With LDA, we obtain for SrMgIn2 in No. 225 (remark: without LO-TO splitting) an ω_max(Γ) of 155 cm-1.